CoPtNi2Si5 (P3m1), (11-20) surface, 5.6 Å film | r²SCAN+rVV10 | electronic DOS in a window of about ±0.2 eV centered on the Fermi energy: 0.390 states/eV per atom
Pt2Nb3Ta3 (R32, No. 155), (10-10) surface, 6.3 Å film | DFT-r2SCAN | electronic DOS in a window of about ±0.2 eV centered on the Fermi energy: 0.993 states/eV per atom
Ga2In3Mg4, (110) film, about 8 Å thick (on the ordered crystal's own axes), with Al for the outermost In | MS1 | electronic DOS in a window of about ±0.2 eV centered on the Fermi energy: 0.311 states/eV per atom
Ni6SiS2 (I4mm, No. 107), (1 0 0) surface, 6.9 Å film | DFT-r2SCAN | electronic DOS in a window of about ±0.2 eV centered on the Fermi energy: 0.732 states/eV per atom
ZnPt2RhSc4 (R-3m, No. 166) | DFT-r2SCAN | electronic DOS in a window of about ±0.2 eV centered on the Fermi energy: 0.504 states/eV per atom
CuAuBa2 (Amm2, No. 38), (0 1 0) surface, 11.3 Å film | DFT-r2SCAN (remark: doubtful) | electronic DOS in a window of about ±0.2 eV centered on the Fermi energy: 0.789 states/eV per atom
GaMoTa2 (P4/mmm, No. 123) | DFT-r2SCAN | electronic DOS in a window of about ±0.2 eV centered on the Fermi energy: 0.558 states/eV per atom | average electron speed at the Fermi level: 3.905 10⁵ m/s
Ti2PtAgAl2 (P-6m2), (11-20) surface, 6.6 Å film | DFT-r2SCAN | electronic DOS in a window of about ±0.2 eV centered on the Fermi energy: 0.954 states/eV per atom
Ag2BaSb2 (P4/nmm, No. 129), (1 1 0) surface, 9.5 Å film | PBEsol+D3(BJ) | electronic DOS in a window of about ±0.2 eV centered on the Fermi energy: 0.466 states/eV per atom
RuB (P63/mmc, No. 194) | DFT-HSE06 | electronic DOS in a window of about ±0.2 eV centered on the Fermi energy: 0.192 states/eV per atom | average electron speed at the Fermi level: 8.785 10⁵ m/s
Co2RhSc3 (P4/mmm, No. 123), (1 0 1) surface, 11.8 Å film | DFT-HSE06 (remark: doubtful) | electronic DOS in a window of about ±0.2 eV centered on the Fermi energy: 0.327 states/eV per atom
MnPdTe2 (R3m), sheet, 1 layer | rVV10 | electronic DOS in a window of about ±0.2 eV centered on the Fermi energy: 0.554 states/eV per atom | near-E_F spin polarization: 49.33 % | largest on-site spin moment: 3.686 μ_B
FeZr2Sc (Pnma, No. 62), (0 0 1) surface, 8.5 Å film | DFT-HSE06 | electronic DOS in a window of about ±0.2 eV centered on the Fermi energy: 0.862 states/eV per atom
Zn4Au2Zr3 (C2/m, No. 12), (0 0 1) surface, 14.0 Å film | r²SCAN+SOC | electronic DOS in a window of about ±0.2 eV centered on the Fermi energy: 0.642 states/eV per atom
MoTaN (P4/nmm, No. 129), (1 1 0) surface, 10.8 Å film | DFT-HSE06 | electronic DOS in a window of about ±0.2 eV centered on the Fermi energy: 0.286 states/eV per atom
MoTi5 (P-1, No. 2), (0 0 1) surface, 6.6 Å film | DFT-PBEsol | electronic DOS in a window of about ±0.2 eV centered on the Fermi energy: 1.869 states/eV per atom
NbWS4 (Cm), sheet, 1 layer | rev-vdW-DF2 | electronic DOS in a window of about ±0.2 eV centered on the Fermi energy: 0.485 states/eV per atom
GaZnScCa, (110) film, about 7 Å thick, with Ba for the outermost Ca | DFT-r2SCAN | electronic DOS in a window of about ±0.2 eV centered on the Fermi energy: 0.661 states/eV per atom
Sn2In3NiY3 (P-62m, No. 189), (10-10) surface, 19.5 Å film | vdW-DF2 | electronic DOS in a window of about ±0.2 eV centered on the Fermi energy: 0.524 states/eV per atom
UCoP2 (P4/nmm), (100) surface, 7.3 Å film | SCAN+rVV10 (remark: doubtful) | electronic DOS in a window of about ±0.2 eV centered on the Fermi energy: 1.476 states/eV per atom | near-E_F spin polarization: 71.05 % | largest on-site spin moment: 1.833 μ_B
SnWS4 (Cm, No. 8), sheet, 3 layers | rMS-RPBEl | electronic DOS in a window of about ±0.2 eV centered on the Fermi energy: 0.285 states/eV per atom
Zr3Ga3Al, (100) film, about 10 Å thick (on the ordered crystal's own axes), with Ge for the outermost Al | DFT-HSE06 | electronic DOS in a window of about ±0.2 eV centered on the Fermi energy: 0.296 states/eV per atom
ZnTa2Ti2 (Fmmm, No. 69), (0 1 0) surface, 6.5 Å film | DFT-HSE06 | electronic DOS in a window of about ±0.2 eV centered on the Fermi energy: 0.893 states/eV per atom
double perovskite MoFeSr2O6 (I4/m, No. 87) | DFT-PBEsol | electronic DOS in a window of about ±0.2 eV centered on the Fermi energy: 0.179 states/eV per atom | near-E_F spin polarization: -99.53 % | largest on-site spin moment: 3.607 μ_B